First-principles data

Crystal & Symmetry & Method & Result \\
\hline
Re$_{2}$HgO$_{8}$ & P-3, trigonal & DD-r2SCANH with spin-orbit coupling & calculated band gap 5.86 eV \\
chalcopyrite CuBSe$_{2}$ & - & r2SCAN, on the structure from r2SCAN & electronic contribution to the dielectric constant (r2SCAN) 8.85 \\